[r²SCAN with HSE06 band edges] Al7BN8 (#8), Ni_i center, an ordered alloy, in the growth that favours it most, with chemical potentials relative to the elements of 0 eV for Ni (remark: a lower state may be missing; an unsure finite-size correction; not checked against measurements): defect formation energy at the valence band maximum (q = +4) = -0.68 eV, defect formation energy at the valence band maximum (q = +3) = -0.41 eV
[HSE06 hybrid DFT] Al4Sb3As (#215), Sn_Sb center, an ordered alloy, with the pure elements as reservoirs (remark: not converged with the cell's size; not checked against measurements): defect formation energy at the valence band maximum (q = 0) = 1.64 eV
[HSE06 hybrid DFT] ZrSiO4 (#141), Co_i center, with the pure elements as reservoirs (remark: a lower state may be missing; a hybrid suits this metal reservoir poorly; not checked against measurements): defect formation energy at the valence band maximum (q = -1) = 10.17 eV, defect formation energy at the valence band maximum (q = -2) = 16.27 eV, defect formation energy at the valence band maximum (q = -3) = 22.72 eV
[r²SCAN with HSE06 band edges] Al3InP4 (#215), Y_Al center, an ordered alloy, in the growth that favours it most, with chemical potentials relative to the elements of -3 eV for Y and -0.74 eV for Al (remark: not checked against measurements): defect formation energy at the valence band maximum (q = 0) = 1.95 eV, defect formation energy at mid-gap = 1.95 eV
[HSE06 hybrid DFT] Al7GaN8 (#8), Na_Al center, an ordered alloy, on the 2a site with 4 N neighbours at a mean 1.90 Å, with the pure elements as reservoirs (remark: not checked against measurements): defect formation energy at the valence band maximum (q = +1) = 7.06 eV, defect formation energy at the valence band maximum (q = 0) = 7.88 eV
[r²SCAN with HSE06 band edges] Al7ScN8 (#8), Pt_Al center, an ordered alloy, on the 2a site with 4 N neighbours at a mean 1.91 Å, in the growth that favours it most, with chemical potentials relative to the elements of -0.39 eV for Pt and -2.23 eV for Al (remark: the host itself is unstable; the chemical potentials are unsure; an unsure finite-size correction; not checked against measurements): defect formation energy at the valence band maximum (q = +3) = 2.12 eV, defect formation energy at the valence band maximum (q = -3) = 15.61 eV
[r²SCAN+rVV10 with HSE06 band edges] ZnMgSe2 (#115), Mn_i center, an ordered alloy, in the growth that favours it most, with chemical potentials relative to the elements of -0.38 eV for Mn (remark: a lower state may be missing; not checked against measurements): defect formation energy at the valence band maximum (q = +2) = -1.78 eV, defect formation energy at the valence band maximum (q = +1) = 0.15 eV, defect formation energy at the valence band maximum (q = 0) = 3.08 eV, defect formation energy at the valence band maximum (q = -1) = 6.11 eV, defect formation energy at mid-gap = 1.16 eV
[r²SCAN with HSE06 band edges] Zn7MgSe8 (#216), Ir_Mg center, an ordered alloy, in the growth that favours it most, with chemical potentials relative to the elements of 0 eV for Ir and -2.32 eV for Mg (remark: the defect may not keep this charge in a larger cell; not checked against measurements): defect formation energy at the valence band maximum (q = -2) = 7.36 eV
[r²SCAN with HSE06 band edges] B-Nb2O5 (C2/c), Pt on Nb's site, in the growth that favours it most, with chemical potentials relative to the elements of 0 eV for Pt and -7.36 eV for Nb (remark: not checked against measurements): defect formation energy at the valence band maximum (q = +2) = -0.18 eV, defect formation energy at the valence band maximum (q = +1) = 0.83 eV, defect formation energy at the valence band maximum (q = 0) = 2.13 eV, defect formation energy at the valence band maximum (q = -1) = 3.74 eV, defect formation energy at mid-gap = 1.71 eV
[r²SCAN with HSE06 band edges] rhombohedral TiBaO3, Mn_Ti center, in the growth that favours it most, with chemical potentials relative to the elements of -0.92 eV for Mn and -4.63 eV for Ti (remark: not checked against measurements): defect formation energy at the valence band maximum (q = +2) = -0.82 eV, defect formation energy at the valence band maximum (q = +1) = -0.11 eV, defect formation energy at the valence band maximum (q = 0) = 0.72 eV, defect formation energy at the valence band maximum (q = -1) = 3.00 eV, defect formation energy at the valence band maximum (q = -2) = 5.50 eV, defect formation energy at mid-gap = 0.72 eV
[r²SCAN with HSE06 band edges] ordered inverse spinel SnZn2O4 (#91), F_O center, on the 8d site with 3 Zn + 1 Sn neighbours at a mean 2.04 Å, in the growth that favours it most, with chemical potentials relative to the elements of -3.66 eV for F and -2.81 eV for O (remark: not checked against measurements): defect formation energy at the valence band maximum (q = +1) = -2.59 eV, defect formation energy at mid-gap = -0.95 eV
[r²SCAN with HSE06 band edges] Si2CN4 (#41), Ni_Si center, with chemical potentials relative to the elements of 0 eV for Ni and -2.98 eV for Si (remark: the host itself is unstable; the chemical potentials are unsure; not checked against measurements): defect formation energy at the valence band maximum (q = +1) = 3.00 eV, defect formation energy at the valence band maximum (q = 0) = 3.58 eV, defect formation energy at the valence band maximum (q = -1) = 4.87 eV, defect formation energy at the valence band maximum (q = -2) = 7.85 eV, defect formation energy at mid-gap = 1.98 eV
[r²SCAN+rVV10 with HSE06 band edges] rhombohedral Bi2Te3 (#166), W_i center, in the growth that favours it most, with chemical potentials relative to the elements of 0 eV for W (remark: a lower state may be missing; not checked against measurements): defect formation energy at the valence band maximum (q = 0) = 3.54 eV, defect formation energy at the valence band maximum (q = -1) = 4.68 eV, defect formation energy at the valence band maximum (q = -2) = 5.73 eV, defect formation energy at the valence band maximum (q = -3) = 6.58 eV, defect formation energy at the valence band maximum (q = -4) = 7.85 eV, defect formation energy at mid-gap = 2.68 eV
[r²SCAN with HSE06 band edges] ZrHfO4 (#65), Cu_Zr center, in the growth that favours it most, with chemical potentials relative to the elements of -0.47 eV for Cu and -9.04 eV for Zr (remark: the host itself is unstable; the chemical potentials are unsure; not checked against measurements): defect formation energy at the valence band maximum (q = +3) = 2.36 eV, defect formation energy at the valence band maximum (q = +2) = 2.52 eV, defect formation energy at the valence band maximum (q = +1) = 3.12 eV, defect formation energy at the valence band maximum (q = 0) = 4.08 eV, defect formation energy at the valence band maximum (q = -1) = 4.11 eV, defect formation energy at the valence band maximum (q = -2) = 6.06 eV
[r²SCAN+rVV10 with HSE06 band edges] GaAlSb2 (P-4m2), vanadium (V, which isn't a vacancy) on Al's site, an ordered alloy, in the growth that favours it most, with chemical potentials relative to the elements of -0.36 eV for V and -0.36 eV for Al (remark: the defect may not keep this charge in a larger cell; not checked against measurements): defect formation energy at the valence band maximum (q = -2) = 3.95 eV
[r²SCAN+rVV10 with HSE06 band edges + a hydrogenic model with r²SCAN's band mass] Ge4SeS3 (#2), Na_Ge center, an ordered alloy, on the 2i site with 3 S neighbours at a mean 2.44 Å, in the growth that favours it most, with chemical potentials relative to the elements of -2.17 eV for Na and 0 eV for Ge (remark: not checked against measurements): defect formation energy at the valence band maximum (q = 0) = 0.99 eV
[r²SCAN with HSE06 band edges] ferroelectric LiNbO3 (R3c), Rh on Nb's site, in the growth that favours it most, with chemical potentials relative to the elements of -0.69 eV for Rh and -7.72 eV for Nb (remark: a lower state may be missing; the defect may not keep this charge in a larger cell; not checked against measurements): defect formation energy at the valence band maximum (q = -4) = 16.56 eV
[r²SCAN with HSE06 band edges] Zn3MgSe4 (#215), Ge_Zn center, an ordered alloy, in the growth that favours it most, with chemical potentials relative to the elements of 0 eV for Ge and -1.18 eV for Zn (remark: not checked against measurements): defect formation energy at the valence band maximum (q = +2) = -1.25 eV, defect formation energy at the valence band maximum (q = +1) = -0.20 eV, defect formation energy at the valence band maximum (q = 0) = 1.15 eV, defect formation energy at the valence band maximum (q = -1) = 4.28 eV, defect formation energy at the valence band maximum (q = -2) = 7.18 eV, defect formation energy at mid-gap = 1.12 eV
[r²SCAN with HSE06 band edges] cubic ZnS, Pd_Zn center, in the growth that favours it most, with chemical potentials relative to the elements of -0.14 eV for Pd and -1.17 eV for Zn (remark: the defect may not keep this charge in a larger cell; not checked against measurements): defect formation energy at the valence band maximum (q = +2) = 1.44 eV
[r²SCAN with HSE06 band edges] rhombohedral AlLaO3 (#167), Au_La center, in the growth that favours it most, with chemical potentials relative to the elements of 0 eV for Au and -8.14 eV for La (remark: an unsure finite-size correction; not checked against measurements): defect formation energy at the valence band maximum (q = -4) = 17.36 eV
[r²SCAN+rVV10 with HSE06 band edges] rock-salt PbSe (Fm-3m), Mo on Pb's site, in the growth that favours it most, with chemical potentials relative to the elements of 0 eV for Mo and -0.2 eV for Pb (remark: not checked against measurements): defect formation energy at the valence band maximum (q = +2) = 0.88 eV, defect formation energy at the valence band maximum (q = +1) = 0.91 eV, defect formation energy at mid-gap = 1.27 eV
[r²SCAN with HSE06 band edges] HfSiO4 (I41/amd), W on Hf's site, in the growth that favours it most, with chemical potentials relative to the elements of -0.04 eV for W and -5.38 eV for Hf (remark: not checked against measurements): defect formation energy at the valence band maximum (q = +2) = -4.59 eV, defect formation energy at the valence band maximum (q = +1) = -1.93 eV, defect formation energy at the valence band maximum (q = 0) = 2.04 eV, defect formation energy at the valence band maximum (q = -1) = 7.37 eV, defect formation energy at the valence band maximum (q = -2) = 13.98 eV, defect formation energy at the valence band maximum (q = -3) = 20.74 eV
[r²SCAN with HSE06 band edges] InAlP2 (P-4m2), Ir on Al's site, in the growth that favours it most, with chemical potentials relative to the elements of -1.21 eV for Ir and -0.86 eV for Al (remark: not checked against measurements): defect formation energy at the valence band maximum (q = +2) = 1.74 eV, defect formation energy at the valence band maximum (q = -1) = 4.07 eV, defect formation energy at the valence band maximum (q = -2) = 6.13 eV, defect formation energy at the valence band maximum (q = -3) = 8.86 eV
[HSE06 hybrid DFT] stibnite Sb2S3, Ru_i center, with the pure elements as reservoirs (remark: a lower state may be missing; an unsure finite-size correction; a hybrid suits this metal reservoir poorly; not checked against measurements): defect formation energy at the valence band maximum (q = +6) = -2.50 eV
[r²SCAN+rVV10 with HSE06 band edges] InSb, K_i center, in the growth that favours it most, with chemical potentials relative to the elements of -1.1 eV for K (remark: an unsure finite-size correction; a lower state may be missing; not checked against measurements): defect formation energy at the valence band maximum (q = +1) = 0.75 eV, defect formation energy at mid-gap = 0.93 eV
[HSE06 hybrid DFT] Al3YN4 (#8), Li_Y center, an ordered alloy, with the pure elements as reservoirs (remark: a hybrid suits this metal reservoir poorly; not checked against measurements): defect formation energy at the valence band maximum (q = +2) = 1.58 eV, defect formation energy at the valence band maximum (q = +1) = 2.04 eV, defect formation energy at the valence band maximum (q = -2) = 7.14 eV
[r²SCAN with HSE06 band edges] rhombohedral YOF (R-3m), Re on Y's site, in the growth that favours it most, with chemical potentials relative to the elements of 0 eV for Re and -6.21 eV for Y (remark: not checked against measurements): defect formation energy at the valence band maximum (q = -3) = 18.91 eV, defect formation energy at mid-gap = 2.63 eV
[r²SCAN+rVV10 with HSE06 band edges] In3AlAs4 (P-43m), Bi on As's site, an ordered alloy, in the growth that favours it most, with chemical potentials relative to the elements of 0 eV for Bi and -0.64 eV for As (remark: not checked against measurements): defect formation energy at the valence band maximum (q = 0) = 0.50 eV, defect formation energy at mid-gap = 0.50 eV
[r²SCAN with HSE06 band edges] Ga7AlAs8 (F-43m), interstitial Au, an ordered alloy, in the growth that favours it most, with chemical potentials relative to the elements of 0 eV for Au (remark: a lower state may be missing; not checked against measurements): defect formation energy at the valence band maximum (q = +1) = 1.74 eV, defect formation energy at the valence band maximum (q = 0) = 3.07 eV, defect formation energy at the valence band maximum (q = -1) = 4.14 eV, defect formation energy at mid-gap = 2.48 eV
[HSE06 hybrid DFT] Aurivillius-phase SrBi2Ta2O9 (Cmc21), Pt on Ta's site, with the pure elements as reservoirs (remark: an unsure finite-size correction; a hybrid suits this metal reservoir poorly; not checked against measurements): defect formation energy at the valence band maximum (q = +5) = 7.72 eV
[r²SCAN with HSE06 band edges + a hydrogenic model with r²SCAN's band mass] luzonite AlGa3As4, S_As center, an ordered alloy, in the growth that favours it most, with chemical potentials relative to the elements of -1.84 eV for S and -0.9 eV for As (remark: not checked against measurements): defect formation energy at the valence band maximum (q = 0) = 1.54 eV
[r²SCAN+rVV10 with HSE06 band edges] CdTe, Rh_Cd center, in the growth that favours it most, with chemical potentials relative to the elements of -0.04 eV for Rh and -0.26 eV for Cd (remark: not checked against measurements): defect formation energy at the valence band maximum (q = +2) = 1.56 eV, defect formation energy at the valence band maximum (q = +1) = 1.58 eV, defect formation energy at the valence band maximum (q = 0) = 1.87 eV, defect formation energy at the valence band maximum (q = -1) = 3.17 eV, defect formation energy at the valence band maximum (q = -2) = 5.33 eV, defect formation energy at mid-gap = 1.87 eV